Calculated properties

Formula, Symmetry, System, Functional, Remark, Formation energy E_f [eV]
Zr₂TiVS₈, #164, "neutral interstitial hydrogen atom, 36-atom supercell, referenced to the pure elements", r2SCAN, doubtful: it includes the strain energy of another functional's geometry, 1.35